Computed values

[r2SCAN on HSE06 geometries] zinc-blende GaAs (space group F-43m), Zn on Ga's site next to a vacancy of As, charge +1, spin 1/2, about Cs symmetry, nucleus: As with 4 Ga at 2.45 to 2.47 Å, 2.45 Å from the atom with the most spin (remark: this charge is never the stable one): quadrupole coupling eQVzz/h of ⁷⁵As = 21.2 MHz, net spin on the atom (in its Voronoi cell) = 0.045 electrons